Calculated properties

* NiCl2(s) (space group R-3m), etch reaction NiCl2(s) + Hacnac(g) → NiCl(acnac)(g) + HCl(g) (acnac = 4-iminopent-2-en-2-olate): RPBE//r2SCAN+rVV10 (remark: only r2SCAN+rVV10 has a lab check's verdict; another spin state is close in energy) overall reaction energy per atom removed 0.78 eV
* clean Ta(110), reaction SiHMe3 → SiMe3* + H* (dissociative adsorption), 1.23 nm² surface cell: RPBE//r2SCAN+rVV10 (remark: not checked against measurements) reaction energy ΔE, separated reactants → product -0.90 eV, E_rxn at the most stable site found (product vs. separated reactants) -0.98 eV
* the gas-phase silylation Cu(dmap)2 + SiH2Cl2 → Cu(SiHCl2)(dmap) + Hdmap, Hdmap: 1-dimethylamino-2-propanol, dmap: 1-dimethylamino-2-propoxide: PBE0-D3(BJ)//ωB97X-D3(BJ) (remark: not checked against measurements) 298 K reaction enthalpy 73.1 kJ mol⁻¹
* ZrCl4 adsorbed on bare TaC(100), coverage 0.78 per nm², intact: rev-vdW-DF2 (remark: the same calculation in r2SCAN+rVV10 missed its lab check) ΔE_ads (negative means binding) -3.84 eV
* fluorite CaF2, nearest-neighbor V_Ca–F_i pair, energetically preferred configuration in each charge state: DD-r2SCAN (remark: not checked against measurements) (-1/-2) double acceptor level above the valence band 4.71 eV, rate of change with pressure of E_T − E_V for the (-1/-2) level 44 meV/GPa, ∂(E_CBM − ε(-1/-2))/∂P 27 meV/GPa
* In-Ga-O in the amorphous phase (In:Ga at. ratio 1:5), Ga atom (bonded to 4 O; 2.90 Å from the defect) at interstitial H (charge -1; as H on metal; nearest metals Ga at 1.6 Å, Ga at 2.9 Å, In at 3.4 Å, In at 3.4 Å and Ga at 3.5 Å): r²SCAN (remark: not checked against measurements; a learned potential made the glass; usually not the lowest form at this charge; without the cell's charged background, about 0.2 eV higher per unit of positive charge; with the core hole its sign may differ) Ga 1s binding energy shift in the initial-state approximation, relative to the Ga mean in the pristine film 0.07 eV, initial-state Ga 1s core-level binding energy shift relative to the same atom in the defect-free structure 0.05 eV
* gas-phase dissociative electron attachment e⁻ + Zr(GeH3)(NMe2)3 → Zr(NMe2)3⁻ + GeH3: B2GP-PLYP-D3(BJ)//ωB97X-D3(BJ) (remark: not checked against measurements) thermochemical onset at 0 K 2.88 eV
* surface reaction CH2CCH_ads → CHCCH_ads + H_ads on HfN(100), Hf/N termination: harmonic transition-state theory on rev-vdW-DF2 (remark: this method missed its lab check on barriers) log10 of the forward rate coefficient in s⁻¹ at 200 °C 1.1, log10 of the forward rate coefficient in s⁻¹ at 300 °C 3.2, log10 of the forward rate coefficient in s⁻¹ at 400 °C 4.6, log10 of the reverse rate constant in s⁻¹ at 300 °C, per site at unit coverages 4.1